{"compound": "Be₃HgTe₄", "space_group": "P4̄3m, No. 215", "system": "(110) in-plane biaxial strain of -3%", "method": "MGGAC", "calculated VBM–CBM gap [eV]": 1.59}
{"compound": "HfZr₂Rh₆Ga₃", "space_group": "Immm, No. 71", "system": "under 7.5 GPa", "method": "HSE06", "calculated VBM–CBM gap [eV]": 0.00}
{"compound": "Zn₂STe", "space_group": "P4̄m2, No. 115", "expt.": "ZnS0.5Te0.5 (alloy): band gap = 2.36 eV", "method": "r2SCAN", "calculated VBM–CBM gap [eV]": 1.43}
{"compound": "Ta₂WN₃", "space_group": "Cm, No. 8", "method": "HSE06", "calculated VBM–CBM gap [eV]": 0.00}
{"compound": "NiNb", "space_group": "P2₁/m, No. 11", "system": "using the NiHf cell parameters", "method": "HSE06", "calculated VBM–CBM gap [eV]": 0.00}
{"compound": "HfZrCu", "space_group": "P4/mmm, No. 123", "method": "HSE12+SOC", "calculated VBM–CBM gap [eV]": 0.00}
{"compound": "K₂Tl₃InBr₆", "space_group": "C2, No. 5", "method": "r2SCAN", "calculated VBM–CBM gap [eV]": 2.86}
{"compound": "Hg₂V₂O₇", "space_group": "C2/m, No. 12", "method": "M08-SO", "calculated VBM–CBM gap [eV]": 6.18}
{"compound": "RbLaIn2Cl6", "space_group": "R3", "method": "r2SCANh", "calculated VBM–CBM gap [eV]": 4.49}
{"compound": "BaCu₂Bi₂", "space_group": "P4/nmm, No. 129", "method": "HISS", "calculated VBM–CBM gap [eV]": 0.00}
{"compound": "MgB₂GeO₆", "space_group": "R3̄, No. 148", "system": "(112̄0) in-plane biaxial strain of +4.5%", "method": "LDA", "calculated VBM–CBM gap [eV]": 4.03}
{"compound": "AuAgIn₄", "space_group": "P4/mmm, No. 123", "method": "optB86b-vdW", "calculated VBM–CBM gap [eV]": 0.00}
{"compound": "CaMg₂Bi₂", "space_group": "P3̄m1, No. 164", "method": "WC", "calculated VBM–CBM gap [eV]": 0.48}
{"compound": "BAl2N3", "space_group": "Imm2", "method": "DD-RSH-CAM", "calculated VBM–CBM gap [eV]": 5.24}
{"compound": "MnPtCu₂", "space_group": "I4/mmm, No. 139", "system": "under uniaxial strain of +4.5% in the [110] direction", "method": "MGGAC", "calculated VBM–CBM gap [eV]": 0.00}
{"compound": "WRu₄Al₃", "space_group": "I4/mmm, No. 139", "system": "under uniaxial strain of -2.25% in the [100] direction", "method": "r2SCAN", "calculated VBM–CBM gap [eV]": 0.00}